DFT results

When an In atom (bonded to 5 O and 1 H; to 6 O without the defect; 1.93 Å from the defect) at an O vacancy holding two H (charge +2; as one H on metal and a hydroxyl; the missing O was bonded to 2 In and 2 Ga; nearest metals Ga at 1.8 Å, In at 2.0 Å, Ga at 2.4 Å, In at 2.6 Å and In at 3.7 Å) in a-InGaZnO₄ (cooling rate 270 K/ps) is calculated with r2SCAN (remark: not checked against measurements; a learned potential made the glass; without the cell's charged background, about 0.2 eV higher per unit of positive charge; with the core hole its sign may differ), the initial-state indium 1s core-electron binding energy minus its mean value in the film without defects is 0.39 eV and the initial-state ΔBE(In 1s) vs. the same atom without the defect is 0.84 eV.